Calculated properties

Compound	Space group	Case	Theory	Remark	Result
Cu2O	Pn-3m	Cl on O's site next to interstitial H, in its lowest form at each charge	DD-r²SCAN	not checked against measurements	lowest principal value of the elastic dipole (positive if it expands the crystal) (charge 0) 3.3 eV; middle principal value of the elastic dipole (positive if it expands the crystal) (charge 0) 6.1 eV; highest principal value of the elastic dipole (positive if it expands the crystal) (charge 0) 9.0 eV
amorphous indium gallium zinc oxide with an atomic ratio of In:Ga:Zn = 1:1:2	-	O atom (neighbours Ga at 1.83 Å (which has 4 O), Zn at 1.92 Å (4 O), Zn at 1.95 Å (4 O)), defect-free, melt-quenched sample 4, broadened by 1 eV, energy scale aligned to the experimental peak of ZnO	r²SCAN with a full core hole	not checked against measurements; a learned potential made the glass	peak cross-section of the O K-edge absorption (the only peak) 1.03 Mb
gas-phase reaction ZrHCl3 → ZrHCl2 + Cl	-	-	a collision-limit estimate on ωB97M(2)//PBE0-D3(BJ)	not checked against measurements	log10 of an upper bound on the high-pressure rate constant in s⁻¹ (200 °C) -37.1; log10 of an upper bound on the high-pressure rate constant in s⁻¹ (300 °C) -27.6; log10 of an upper bound on the high-pressure rate constant in s⁻¹ (400 °C) -21.0
interstitial Li in amorphous Sc₂O₃	-	net charge +1, Fermi energy at midgap, cell average over ground-state sites	PBEsol on r²SCAN geometries	not checked against measurements; a learned potential made the glass	solution energy (against bulk Li) -1.93 eV; solution energy (against a free Li atom) -3.61 eV
gaseous BClI⁻	-	singlet, anion of: chloroiodoboron	ωB97X-D3(BJ)	-	Hirshfeld charge on the B atom -0.29 e; Hirshfeld charge on the Cl atom -0.26 e; Hirshfeld charge on the I atom -0.45 e
CH2 adsorbed on Rh(111)	-	-	rev-vdW-DF2	this method missed its lab check	formation energy (against CH4(g) and H2(g)) 0.66 eV
bare NiAl(110) surface	-	surface Al atom (bonded to 6 Ni and 4 Al, and to F of the adsorbate; 0.1 Å above the adsorbate-free surface's top heavy atom; one of 2 alike) beside reacted XeF2 (split into Xe (with no bond to the surface) and 2 × F (on Al)), surface coverage 1.08 nm⁻²	RPBE ΔSCF on r²SCAN+rVV10 geometries	its lab check passed, but had no case like this; its calibration, in a metal, may not carry over; other products may be lower	core-level Al 2p3/2 binding energy (from the Fermi level, calibrated to one measured line) 72.96 eV
β-gallium sesquioxide	C2/m	point defect Fe_{Ga}, octahedral Ga site, charge +2, 3 unpaired electrons, no free-carrier scattering, 1e20 defects/cm³	PBEsol (partly with r²SCAN force constants) + T-matrix and Boltzmann transport	the same calculation in r2SCAN missed its lab check on dopants that give free carriers; the defect's scattering is probably a little low; leaves out scattering by the defect's spin or reorientation; the change in the bonds probably reaches beyond the atoms calculated; sensitive to a small gap between the defect's levels	mean phonon-defect scattering rate from the force-constant change alone (1.5 THz) 3.3 ns⁻¹; mean phonon-defect scattering rate from the force-constant change alone (2 THz) 12 ns⁻¹; mean phonon-defect scattering rate from the force-constant change alone (3 THz) 46 ns⁻¹; mean phonon-defect scattering rate from the force-constant change alone (4 THz) 62 ns⁻¹; mean phonon-defect scattering rate from the force-constant change alone (6 THz) 75 ns⁻¹
a-SiO₂ (4.1 OH/nm²)	-	C atom (in a molecule with no bond to the surface; bonded to 3 H and C; one of 2 alike) of intact adsorbed acetylacetone (enol), surface coverage 0.69 nm⁻²	r²SCAN+rVV10	one small patch, and a learned potential made the glass; the surface is metastable, as it has a lower form	bond length C-H 1.09 Å; bond length C-C 1.49 Å; height above the adsorbate-free surface's top heavy atom 0.3 Å
Nb	Im-3m	jump of one solute Hf atom into a neighboring Nb vacancy, 2.86 Å jump with fractional vector 0.5, 0.5, 0.5	RPBE + a wind-force scattering model	the same calculation in r2SCAN missed its lab check; its sign is often wrong in transition metals	electron-wind coefficient K, the wind's effective charge times the resistivity (negative if pushed along the electron flow) (current along the jump) 76 μΩ cm
4-layer stack of H-MoTe2 in AbA BcB CaC AbA stacking	-	stacking sequence read from the bottom up, capital letters denote anions	r²SCAN+rVV10	not checked against measurements	share of the conduction band minimum on layer 1 from the bottom 32 %; share of the conduction band minimum on layer 2 from the bottom 42 %; share of the conduction band minimum on layer 3 from the bottom 21 %; share of the conduction band minimum on layer 4 from the bottom 5 %
β-ZrNiH	Cmcm	DFT-r2SCAN optimised structure, a0 < c0 < b0	r²SCAN with spin–orbit coupling + Boltzmann transport with a constant mean free path	the same calculation in r2SCAN missed its lab check; so anisotropic that a polycrystal's value can lie far from the mean	apparent carrier density from the size of the mean Hall coefficient at 295 K 12.6 ×10²² cm⁻³; Hall mobility at 295 K per nm of mean free path 0.463 cm²/(V s)
Langmuir–Hinshelwood step Al(CH₃)₃* + WCl₅* → Al(CH₃)₃Cl* + WCl₄* on W(110)	-	-	rev-vdW-DF2	this method puts whole depositions too far uphill; a bond is so stretched that an adsorbate may be little more than its pieces	reaction energy (each species adsorbed separately) -0.93 eV
Si0.5Ge0.5(100), with OH on each dimer's Si and H on its Ge, on alternate sides of the row	-	reaction O-H* + MoO2Cl2 → O-MoO2Cl* + HCl (first ligand exchange), 1.22 nm² simulation cell	transition-state theory on rev-vdW-DF2//r²SCAN+rVV10	r2SCAN+rVV10 missed its lab check on barriers; one random arrangement of the alloy	log10 of the rate of crossing the barrier in s⁻¹ (from the gas at 1 Torr, per free site, 100 °C) 3.2; log10 of the rate of crossing the barrier in s⁻¹ (from the gas at 1 Torr, per free site, 200 °C) 2.6; log10 of the rate of crossing the barrier in s⁻¹ (from the gas at 1 Torr, per free site, 300 °C) 2.2; log10 of the rate of crossing the barrier in s⁻¹ (from the gas at 1 Torr, per free site, 400 °C) 1.9; log10 of the rate constant of crossing the barrier in s⁻¹ (from the adsorbed state, 100 °C) 6.6; log10 of the rate constant of crossing the barrier in s⁻¹ (from the adsorbed state, 200 °C) 7.8
CH₂CHCHCH₂(ads) on Ru(10-11)	-	-	detailed balance with unit sticking on r²SCAN+rVV10//rev-vdW-DF2	the same calculation in rev-vdW-DF2 missed its lab check on binding energies	log10 of the desorption rate constant in s⁻¹ (200 °C) -16.0; log10 of the desorption rate constant in s⁻¹ (300 °C) -10.0; log10 of the desorption rate constant in s⁻¹ (400 °C) -5.8
4H-SiC:P (P63mc, 0.781% of Si sites, [P] = 3.8×10²⁰ cm⁻³)	-	neutral dopant in a periodic supercell, quasi-cubic site with 4 C neighbors, undoped r2SCAN lattice parameters, 3m site symmetry, without SOC	LAK on r²SCAN geometries	not checked against measurements; another form is close in energy, and other methods may prefer it	Fermi level above the conduction band edge (undoped host with as many electrons in rigid bands) 0.207 eV; density of states at the Fermi level (undoped host with as many electrons in rigid bands) 4e+21 per eV per cm³
O vacancy at the 180° domain wall on (100) in polar orthorhombic (Pca2₁) Hf₀.₅Zr₀.₅O₂	-	one defect of charge +2 per 51 Å² of wall, located at (0.25, 0.25, 0.25) of the non-polar parent cell, 4-coordinate oxygen site, cation species alternating plane by plane along c, tetragonal pattern conserved, polar layers in registry	r²SCAN on r²SCAN+rVV10 geometries	not checked against measurements; the periodic cell distorts the wall's potential step; the wall slides freely from some places; the fixed cell favours places midway through a step; uncorrected for its images' field, which can attract the wall	binding energy to the wall (positive if they attract) 0.534 eV
CF3COOH adsorbed on β-Si3N4(0001) with 6.0 F and 6.0 NH per nm²	-	coverage 0.67 per nm², intact	r²SCAN+rVV10	not checked against measurements	adsorption energy (negative if bound) -0.64 eV
monoclinic HfO₂(-111) hydroxylated to 2.3 bridged and 2.3 terminal OH groups/nm²	-	surface O atom (bonded to 2 Hf, and to C of the adsorbate; 0.4 Å below the adsorbate-free surface's top heavy atom) beside reacted CF2 (split into CHF (with H from the slab, on O) and F (on Hf)), surface coverage 0.76 nm⁻²	PBEsol ΔSCF on r²SCAN+rVV10 geometries	its lab check passed, but had no case like this; other products may be lower; less sure, as electrons probably drifted into a level that the hole pulls down	core-level O 1s binding energy (from the vacuum level of the adsorbate-free surface, calibrated to one measured line) 538.84 eV; core-level O 1s binding-energy shift (relative to the substrate's own line) 3.50 eV
wurtzite AlN	P63mc	Zr on Al's site	HSE06 hybrid DFT	this method missed its lab check on levels	emission width at 300 K (hole capture at charge 0) 0.62 eV
adsorbate-free Ir(111)	-	surface Ir atom (bonded to 9 Ir, and to B of the adsorbate; 0.1 Å above the adsorbate-free surface's top heavy atom; one of 2 alike) beside the adsorbed product of the step BCl3 → BCl2* + Cl*, surface coverage 0.98 nm⁻²	r²SCAN on r²SCAN+rVV10 geometries	the product may have lower forms	Bader charge of Ir (ground state) -0.17 e; Bader charge of Ir (with the core hole, counting its charge) -0.32 e; range of the initial-state Ir 4f7/2 shifts over the like atoms (highest less lowest) 0.08 eV
bare hexagonal La₂O₃(0001) surface	-	surface O atom (bonded to 2 La, and to Hf of the adsorbate; 0.9 Å above the adsorbate-free surface's top heavy atom) beside the adsorbed product of the step HfCl4 → HfCl3* + Cl*, surface coverage 0.83 nm⁻²	PBEsol ΔSCF on r²SCAN+rVV10 geometries	its lab check passed, but had no case like this; the substrate's O line converged slowly; the product may have lower forms; a little less sure, as it converged slowly	core-level O 1s binding-energy shift (relative to the substrate's own line) 1.05 eV
Si(100)-(2×1), with one NH2 and one H on each dimer, and every NH2 on the same side of the row	-	band of the Si-H stretch of SiH bonded to three Si (3 modes per cell) at the reacting site after the step N-H* + HfCl4 → N-HfCl3* + HCl, 1.2 nm² cell	DFT (PBEsol)	not checked against measurements; the product may have lower forms	infrared intensity (per cell, field normal to the surface) 18 km/mol
bare TiN(100)	-	MoCl5 adsorbed on a full inhibitor layer of acetylacetone (enol) (bound by Hacac → C5H7O2* + ½ H2; 3.4 per nm²), less one molecule per cell,, 1.78 nm² cell	transition-state theory on rev-vdW-DF2//r²SCAN+rVV10	not checked against measurements; with estimated vibrations	Arrhenius activation energy of molecular desorption (400 °C) 2.46 eV; log10 of the rate constant of molecular desorption in s⁻¹ (250 °C) -4.4; log10 of the rate constant of molecular desorption in s⁻¹ (400 °C) 0.9; log10 of the rate constant of molecular desorption in s⁻¹ (550 °C) 4.2